First-principles data

crystal	system	method	remark	segregation energy from its most stable site in bulk Mo (negative if bound) (most stable site) [eV]
Cu at the Σ9 (114)[1$\bar{1}$0] symmetric tilt grain boundary in bcc Mo	solute coverage of 1.19 nm⁻²	DFT (PBEsol)	the same calculation in r2SCAN missed its lab check	-1.01